r2SCAN gives a zinc dopant on a gallium site neighboring a nitrogen dopant on an oxygen site (Zn_Ga–N_O) in monoclinic gallium(III) oxide (in its lowest form at each charge) (remark: not checked against measurements) an Ω_rel at q = 0 of 5.8 Å3, a dE_f/dε for biaxial strain in the (001) plane, tension positive, q = 0 of -212 meV/% and a strain coefficient of the formation energy for uniaxial stress along [100], tension positive, charge state q = 0 of -111 meV/%. RPBE gives boundary diffusion of Cl in hcp Ru along the (10-11)[1-210] symmetric tilt boundary (remark: the same calculation in r2SCAN missed its lab check) an E_m of the substitutional Cl–Ru vacancy pair along [1-210] of 2.38 eV, an E_m of the substitutional Cl–Ru vacancy pair along [10-1-2] of 2.84 eV, a chlorine interstitial or interstitialcy migration barrier in the [1-210] direction of 0.80 eV and a chlorine interstitial or interstitialcy migration barrier in the [10-1-2] direction of 2.54 eV.